Simulation summary

According to r2SCAN+rVV10, Tl2Cu2PuSe4 (C2/m) has an electronic density of states at the Fermi level N(E_F) of 0.34 per eV per atom.

According to r²SCAN, Hf3AlN (Cmcm) has an electronic density of states at the Fermi level N(E_F) of 0.46 per eV per atom.

At the r²SCAN level, Cr2Fe3Rh4 (C2/m) shows an electronic density of states at the Fermi level N(E_F) of 0.79 per eV per atom.

At the r2SCAN+rVV10 level, Hg4CdTe5 (P3m1) shows an electronic density of states at the Fermi level N(E_F) of 0.004 per eV per atom.

At the r²SCAN level, La3Rh2Ga2 (Pbcm) shows an electronic density of states at the Fermi level N(E_F) of 0.50 per eV per atom.

At the r2SCAN+rVV10 level, PuIF (P4/nmm) shows an electronic density of states at the Fermi level N(E_F) of 0.71 per eV per atom.

At the r²SCAN level, La3RhSi2 (Pnma) shows an electronic density of states at the Fermi level N(E_F) of 0.22 per eV per atom.

According to r²SCAN, Ni3Ge4 (C2/m) has an electronic density of states at the Fermi level N(E_F) of 0.41 per eV per atom.

According to r²SCAN, Ta3MoCr8 (P3m1) has an electronic density of states at the Fermi level N(E_F) of 1.00 per eV per atom.

At the r²SCAN level, La2Mg4RhIr (Amm2) shows an electronic density of states at the Fermi level N(E_F) of 0.65 per eV per atom.

According to r²SCAN, CaLaRhAu (Amm2) has an electronic density of states at the Fermi level N(E_F) of 0.53 per eV per atom.

At the r²SCAN level, Sr2TiPt4Ge3 (P-4m2) shows an electronic density of states at the Fermi level N(E_F) of 0.46 per eV per atom.